| formula | method | distance to the closest Zr atom at the transition state for the easiest surface hop [angstrom] | transition-state height above the clean surface's topmost atom, for the lowest-barrier hop [angstrom] | magnitude of the adatom's Hirshfeld magnetic moment (spin only) at the easiest hop's transition state [μB] |
|---|---|---|---|---|
| Ge/Zr(0001) (single adatom) | GGA-PBEsol | 2.65 | 1.86 | 0.00 |